Computed values

| Compound | Symmetry | System | Functional | Remark | Result |
|---|---|---|---|---|---|
| m-HfO2 | - | tantalum-lanthanum pair (TaHf–LaHf), charge +1, spin 1/2, about C1 symmetry, nucleus: Hf with 7 O at 2.00 to 2.42 Å, 2.09 Å from the atom with the most spin | HSE06 hybrid DFT | the isotropic part lacks core polarization | smallest-magnitude principal value of the ¹⁷⁷Hf hyperfine tensor -22.8 MHz; intermediate-magnitude principal value of the ¹⁷⁷Hf hyperfine tensor -24.8 MHz; ¹⁷⁷Hf principal hyperfine coupling constant (largest in magnitude) -26.9 MHz |
| OH⁻-induced Ge-H bond rupture in the Ge(SiH3)3-H cluster of SiGe, with N(CH3)4⁺, in water | - | 3 additional explicit water molecules, 1 M preassociated etchant, alternative associative pathway, not the lowest path found | ωB97M-V/SMD//B3LYP-D4 | this method missed its lab check; rough, as a constrained structure stands in for a saddle; ωB97M-V's barriers for Ge and SiGe are far above those from measured etch rates | Gibbs free energy barrier at 25 °C (largest rise from the reactants or any preceding minimum) 123.1 kJ/mol |
| a bilayer of H-WSeTe (Se-W-Te from the bottom) on H-WSeTe (Te-W-Se from the bottom) in AbA CbC stacking | - | sites lettered from the bottom, anions in capitals | optB86b-vdW | not checked against measurements | VBM energy with the top-side vacuum level set to zero -4.315 eV; E_CBM − E_vac (top side) -3.446 eV |
| HfSiO4 | I41/amd, no. 141 | substitutional cobalt impurity at the hafnium site (CoHf), charge -1, spin 2, about C2v symmetry, nucleus: Co with 6 O at 2.03 to 2.12 Å, part of the defect and with the most spin | r²SCAN on HSE06 geometries | - | atomic spin population (Voronoi partitioning) 3.143 electrons |
| adsorbed Al(C2H5)3 on CoAl(110) (mixed Al/Co termination, PF3 precoverage 2.2 nm⁻²) | - | in-plane cell area 0.91 nm² | rev-vdW-DF2 | an adsorbed state may be short-lived; it may split as it lands | shortest Al-Co distance (adsorbate Al, surface Co) 2.53 Å; minimum Al-Al bond length between adsorbate and surface 2.84 Å; shortest C-Co distance (adsorbate C, surface Co) 2.14 Å; longest Al–C bond in the adsorbed species 2.38 Å; longest C-C bond length in the adsorbate 1.54 Å; d(Al–H) in the adsorbate 1.97 Å |
| an adlayer of NH on Al/Cu-terminated θ-CuAl2(101) | - | 1.41 nm² cell | rev-vdW-DF2 | the surface itself rearranges | surface work function at 10.7 adsorbates/nm² 2.93 eV; q_Bader per adsorbate (average, 10.7 nm⁻²) -1.53 e; surface work function at 12.8 adsorbates/nm² 2.90 eV; q_Bader per adsorbate (average, 12.8 nm⁻²) -1.53 e |
| β-Ga2O3 | C2/m | Ti on Ga's site, charge 0, spin 1/2, on the Ga site with 6 O at a mean 2.00 Å, about Cs symmetry, nucleus: Ga with 4 O at 1.83 to 1.87 Å, 3.32 Å from the atom with the most spin | r²SCAN on HSE06 geometries | the isotropic part lacks core polarization; in a test radical the isotropic part was over 25% off the all-electron value | A_iso(⁶⁹Ga) 14.2 MHz; ⁶⁹Ga anisotropic hyperfine parameter b (A∥ = a + 2b) 0.62 MHz |
| adsorbed Ni monomer on Ti(0001) stretched biaxially by 1.5% | - | - | DFT (PBEsol) | - | dTS(ad–Ti), shortest, lowest-barrier hop 2.36 Å; height above the topmost atom of the clean surface at the saddle point of the lowest-barrier hop 1.65 Å; absolute Hirshfeld spin moment of the adatom at the saddle point of the easiest hop 0.00 μ_B |
| the reaction CH3CH2I* → CH2CH2I* + H* on Ru(0001) precovered with 1.9 chd per nm² | - | 1.59 nm² cell, chd: 1,3-cyclohexadiene | RPBE//rev-vdW-DF2 | any barrier to entering the layer is left out; only an estimate, as no saddle converged; a reactant or product has no intact minimum; further bonds break past the saddle | ETS relative to the gas-phase reactant 1.28 eV |
| α-cristobalite SiO2(101) surface with 4.9 single silanol groups per nm² | - | N atom (in C3H11AlNO3; bonded to 3 C and Al) of the adsorbed product of the step O-AlH2(NMe3)* + O3 → O-AlH(NMe3)(OOOH)* (earlier: AlH3(NMe3) binds at O-H and loses H as H2), adsorbed at an areal density of 0.61/nm² | r²SCAN ΔSCF on r²SCAN+rVV10 geometries | not checked against measurements; the product may have lower forms | core-level N 1s binding-energy shift (relative to N bonded to 3 C and Al in gaseous AlH3(NMe3)) 0.37 eV; initial-state part of the N 1s shift (relative to N bonded to 3 C and Al in gaseous AlH3(NMe3)) 0.97 eV; final-state (screening) part of the N 1s shift (relative to N bonded to 3 C and Al in gaseous AlH3(NMe3)) -0.60 eV |
| crystalline GaAlAs2 (P-4m2) with 3.4×10²⁰ cm⁻³ of C impurities at 1.56% As-site occupancy | - | ordered alloy supercell, periodic charge-neutral doping, pristine r2SCAN lattice constants, SOC not included | r2SCAN meta-GGA | not checked against measurements | shift with doping of the lowest-lying state of the split conduction band minimum (CBM) -0.065 eV; lowest-sublevel spectral weight of the split conduction band minimum (CBM) 33 %; shift of the second-lowest split CBM level upon doping 0.024 eV; spectral weight of the second-lowest CBM-derived level 50 %; 3rd-lowest CBM sublevel shift (doped minus undoped) 0.075 eV; percentage spectral weight of the third-lowest split CBM level 16 % |
| MoSSe bilayer sliding from AbA BcB to AbA CaC stacking, lower layer Se-Mo-S and upper layer S-Mo-Se from the bottom | - | compressed along the stacking direction at 1 GPa, stacking written bottom first, anions in caps | optB86b-vdW | the same calculation in r2SCAN+rVV10 missed its lab check; sensitive to the choice of valence shells | Frenkel–Kontorova width of a shear-type domain wall 3.22 nm |